Calculations on Ga substituting for Mo in free-standing monolayer 2H-MoS$_2$ with rev-vdW-DF2 yield a favoured charge state q for E$_F$ in the middle of the gap of 0.00 e.
Calculations on Au adatom on a freestanding h-BN monolayer with HSE06 yield a favoured charge state q for E$_F$ in the middle of the gap of 0.00 e, a maximum stable defect charge q$_{max}$ of 1 e and a lower limit of the stable charge-state range of -1 e.
Calculations on Ni substituting for W in free-standing monolayer 2H-WSe$_2$ with dielectric-dependent range-separated hybrid r²SCAN yield a favoured charge state q for E$_F$ in the middle of the gap of 0.00 e, a maximum stable defect charge q$_{max}$ of 1 e and a lower limit of the stable charge-state range of -2 e.
Calculations on Mo-for-Pt substitution in a freestanding 1T-phase PtSe$_2$ monolayer with r²SCAN+rVV10 yield a favoured charge state q for E$_F$ in the middle of the gap of 0.00 e.
With HSE06, we obtain for a vacancy on an outer site of N in free-standing monolayer MoSi2N4 a favoured charge state q for E$_F$ in the middle of the gap of 0.00 e, a maximum stable defect charge q$_{max}$ of 1 e and a lower limit of the stable charge-state range of -1 e.
Calculations on P_S defect in a free-standing GaS monolayer with rev-vdW-DF2 yield a favoured charge state q for E$_F$ in the middle of the gap of -1 e.
With rev-vdW-DF2, we obtain for freestanding 1T-SnS$_2$ monolayer with one Ag adatom a favoured charge state q for E$_F$ in the middle of the gap of 1 e.
Calculations on W on Mo's site in free-standing monolayer 2H-MoTe2 with HSE06 yield a favoured charge state q for E$_F$ in the middle of the gap of 0.00 e and a one and only stable charge state of 0.00 e.
With rev-vdW-DF2, we obtain for a vacancy of Se in free-standing monolayer 2H-MoSe2 a favoured charge state q for E$_F$ in the middle of the gap of 0.00 e.
With dielectric-dependent range-separated hybrid r²SCAN, we obtain for Cu-for-Hf substitution in a freestanding 1T-phase HfS$_2$ monolayer (remark: a further charge may be stable) a favoured charge state q for E$_F$ in the middle of the gap of -1 e, a maximum stable defect charge q$_{max}$ of 1 e and a lower limit of the stable charge-state range of -2 e.
Calculations on Rh substituting for W in free-standing monolayer 2H-WS$_2$ with HSE06 yield a favoured charge state q for E$_F$ in the middle of the gap of 0.00 e, a maximum stable defect charge q$_{max}$ of 1 e and a lower limit of the stable charge-state range of -1 e.
Calculations on P on Te's site in free-standing monolayer GaTe with r²SCAN+rVV10 yield a favoured charge state q for E$_F$ in the middle of the gap of -1 e.
Calculations on P on S's site in free-standing monolayer MoSSe (Janus 2H) with dielectric-dependent range-separated hybrid r²SCAN (remark: a charge is only barely stable) yield a favoured charge state q for E$_F$ in the middle of the gap of -1 e, a maximum stable defect charge q$_{max}$ of 1 e and a lower limit of the stable charge-state range of -1 e.
With dielectric-dependent range-separated hybrid r²SCAN, we obtain for N on S's site in free-standing monolayer GeS (puckered) a favoured charge state q for E$_F$ in the middle of the gap of -1 e, a maximum stable defect charge q$_{max}$ of 1 e and a lower limit of the stable charge-state range of -1 e.
Calculations on an adatom of S on the Se face on free-standing monolayer WSSe (Janus 2H) with rev-vdW-DF2 yield a favoured charge state q for E$_F$ in the middle of the gap of 0.00 e.
With rev-vdW-DF2, we obtain for Ru on Pt's site in free-standing monolayer 1T-PtS2 a favoured charge state q for E$_F$ in the middle of the gap of 0.00 e.
Calculations on As-for-S substitution in a freestanding 1T-phase ZrS$_2$ monolayer with r²SCAN+rVV10 (remark: a further charge may be stable) yield a favoured charge state q for E$_F$ in the middle of the gap of -1 e.
Calculations on a vacancy of P beside a vacancy of P in the same plane in free-standing monolayer phosphorene with rev-vdW-DF2 yield a favoured charge state q for E$_F$ in the middle of the gap of 0.00 e.
With r²SCAN+rVV10, we obtain for freestanding 1T-SnSe$_2$ monolayer with one Bi adatom (remark: a further charge may be stable) a favoured charge state q for E$_F$ in the middle of the gap of 1 e.
With rev-vdW-DF2, we obtain for V_Se in free-standing monolayer 1T-ZrSe$_2$ a favoured charge state q for E$_F$ in the middle of the gap of 1 e.
With r²SCAN+rVV10, we obtain for substitutional S on the Sn site in a freestanding puckered SnS monolayer a favoured charge state q for E$_F$ in the middle of the gap of -2 e.